{"compound": "gas-phase reaction W(C2Me2)(CO)5 → W(CO)5 + butyne", "system": "C2Me2: 2-butyne, butyne: 2-butyne", "method": "CCSD(T)//PBE0-D3(BJ)", "bond dissociation enthalpy, ΔH_298 [kJ/mol]": 132.1}
{"compound": "aqueous cleavage of the Si-O bond of Si(OH)-O at a corner of the cube Si8O12, whose other corners bear H (a cluster model of SiO2) by H3PO4", "system": "explicit solvation by 3 further H2O, 1 mol dm⁻³ etchant, by an associative mechanism", "method": "PBE0-D3(BJ)/SMD//B3LYP-D4", "remark": "this method missed its lab check", "largest free energy barrier at 25 °C measured from the reactants or any preceding minimum [kJ/mol]": 80.6, "log10 k (Eyring, per bond, k in s⁻¹, 25 °C, 1 M etchant)": -1.3}
{"compound": "a-InGaZnO (In:Ga:Zn = 5:1:3)", "system": "Zn atom (neighbours O at 1.93, 1.97, 2.01 and 2.02 Å; nearest metal In at 3.05 Å; 2.17 Å from the defect) at interstitial H (charge +1; as a hydroxyl; nearest metals Zn at 2.2 Å, Ga at 2.5 Å, In at 2.7 Å, In at 2.7 Å and In at 2.7 Å)", "method": "LAK ΔSCF on r2SCAN geometries", "remark": "not checked against measurements; a learned potential made the glass; the structure isn't a minimum in HSE06; without the cell's charged background, about 0.2 eV higher per unit of positive charge", "zinc 2p core-level binding energy minus its mean value in the film without defects [eV]": 0.32}
{"compound": "glassy HfAl2O5", "system": "reaction Hf-O + H2O → Hf-OH + H-O of one molecule with one Hf-O bond, at one 2.07 Å bond picked for a low transition state, with the attacked Hf bonded to 7 O, and the leaving O to 2 Al and 1 Hf at angles of 103° and 104° to the bond, at the transition state", "method": "r2SCAN+rVV10", "remark": "a learned potential made the glass; other bonds change too; the attacked bond doesn't fully break", "net Bader charge of the hafnium atom under attack [e]": 2.61, "Bader charge of the leaving oxygen [e]": -1.41, "Bader charge of the molecule-derived O [e]": -1.34, "partial charge (Bader) on the transferred H [e]": 0.64}
{"compound": "free-standing 2H-MoS2 monolayer with an Ni interstitial inside the layer", "method": "dielectric-dependent range-separated hybrid r2SCAN", "remark": "the same atoms are lower as another defect; such values missed their lab check", "ε(0/1+) − E_v [eV]": 0.66, "E_c − ε(0/1+) [eV]": 2.09, "(+1/0) transition level referenced to vacuum [eV]": -6.00}
{"compound": "non-crystalline InGaZnO4", "system": "O atom (bonded to 1 Ga and 3 Zn; 3.22 Å from the defect) at an O vacancy holding two H (charge +2; as one H on metal and a hydroxyl; the missing O was bonded to 2 In, 1 Ga and 1 Zn; nearest metals In at 2.0 Å, Zn at 2.1 Å, Ga at 2.3 Å, In at 2.8 Å and Zn at 3.2 Å)", "method": "r²SCAN", "remark": "not checked against measurements; a learned potential made the glass; without the cell's charged background, about 0.2 eV higher per unit of positive charge; with the core hole its sign may differ", "initial-state O 1s binding energy relative to the average for oxygen in the defect-free film [eV]": 0.38, "defect-induced initial-state shift in the O 1s binding energy of the same atom [eV]": 0.20}
{"compound": "amorphous Si3N4 surface with 4.3 F/nm² and 4.3 NH/nm²", "system": "etch step (*N)2SiF2 + HCl(g) → (*N)SiClF2 + *NH (HCl breaking the Si-N back bond; once the site has reacted with 1 HF), fourfold-coordinated Si, initially 1.58/1.58 Å from its F neighbors and 1.72/1.74 Å from its N neighbors, 1.72 Å bond dissociates, 1.16 nm² simulation cell", "method": "HSE06-D3(BJ)//r2SCAN+rVV10", "remark": "not checked against measurements; one patch of a glass that a learned potential made; one site of one small amorphous model; the surface is metastable, as it has a lower form", "adsorption energy ΔE_ads of the unreacted species (more negative = more strongly bound) [eV]": -0.34, "net energy change from non-interacting reactants to product at the preferred site among those tested [eV]": -0.99}
{"compound": "InP", "system": "vanadium substitutional on indium, defect conc. 1E20/cm³, zero charge, 2 unpaired e⁻", "method": "r2SCAN + T-matrix and Boltzmann transport", "remark": "this method missed its lab check; leaves out scattering by the defect's spin or reorientation", "200 K lattice thermal conductivity [W m⁻¹ K⁻¹]": 47.9, "400 K lattice thermal conductivity [W m⁻¹ K⁻¹]": 26.2, "600 K lattice thermal conductivity [W m⁻¹ K⁻¹]": 17.3}
{"compound": "O2Zr", "space_group": "#137", "system": "Si_{Zr} defect, chemical potentials referenced to the elemental phases", "method": "rev-vdW-DF2 with HSE06 band edges", "remark": "not checked against measurements", "defect formation energy E^f for a mid-gap Fermi level [eV]": 3.01, "q minimizing the formation energy E_f(q) at E_F = E_g/2 above the VBM [e]": 0.00}
{"compound": "elementary step CH3C(O)O* + * → CH2C(O)O* + H* on Mo(111)", "method": "optB88-vdW//rev-vdW-DF2", "remark": "the same calculation in rev-vdW-DF2 missed its lab check", "intrinsic activation energy of the surface step, from the adsorbed reactant [eV]": 0.91}
{"compound": "gas-phase dissociation SiCl3(OMe) → SiCl2(OMe) + Cl", "method": "B2GP-PLYP-D3(BJ)//ωB97X-D3(BJ)", "remark": "not checked against measurements", "bond dissociation energy at 0 K [eV]": 4.75}
{"compound": "bromellite (BeO)", "system": "Mg_{i} defect", "method": "r²SCAN", "remark": "this charge state isn't settled; may be far off, from a poor partition", "magnesium Bader net charge at a total defect charge of -4 [e]": 1.70}
{"compound": "oxidative addition Ru(CO)3(g) + SiH4(g) → RuH(SiH3)(CO)3(g)", "method": "ωB97X-D3(BJ)", "entropy change of the reaction at 298 K and 1 bar [J/(mol K)]": -147.2, "ΔZPE of reaction [kJ/mol]": 7.3}
{"compound": "three-coordinated Si defect (2 × N, 1 × O neighbors) near the interface of Si(001) with Si4O5N2", "system": "1.9 Å into the amorphous Si4O5N2 from interface 1, total charge 0, reaction: Si• + H2 → Si-H + H", "method": "RPBE + transition-state theory with a kT/h prefactor", "remark": "one path at one site in one model; not checked against measurements", "log10(k_forward [s⁻¹]), ZPE included, at 125 °C": 4.3, "log10(k_forward [s⁻¹]), ZPE included, at 400 °C": 8.1}
{"compound": "electron-impact ion-pair formation of Nb⁺ and Cl⁻ from gas-phase NbCl", "method": "B2GP-PLYP-D3(BJ)//ωB97X-D3(BJ)", "remark": "not checked against measurements; an atom's spin-orbit lowering may be too small", "thermodynamic energy threshold E_thr at 0 K [eV]": 7.73}
{"compound": "amorphous In-Ga-Zn oxide (In:Ga:Zn = 3:1:2)", "system": "O atom (bonded to 3 In and 1 Zn; 3.05 Å from the defect) at an O vacancy (charge 0; the missing O was bonded to 3 In; nearest metals In at 1.3 Å, In at 1.9 Å, In at 2.6 Å, In at 3.6 Å and Zn at 3.8 Å)", "method": "r²SCAN", "remark": "such values missed their lab check; a learned potential made the glass", "¹⁷O quadrupolar coupling constant C_Q [MHz]": -1.53, "EFG asymmetry parameter η": 0.14}